Computed values

At the LAK on r²SCAN geometries level, an O atom (bonded to 1 In and 2 Zn; 1.88 Å from the defect) at interstitial H (charge -1; as a hydroxyl; nearest metals Zn at 2.3 Å, In at 2.5 Å, In at 2.6 Å, In at 3.0 Å and Ga at 3.5 Å) in amorphous InGaZnO4 of low density (5.53 g/cm³) (remark: such values missed their lab check; a learned potential made the glass; metals trap two of the electrons, and in HSE06 such forms are almost never as stable as charge +1; includes a lasting rearrangement of the glass) shows a ¹⁷O quadrupole coupling constant (C_Q) of 3.23 MHz.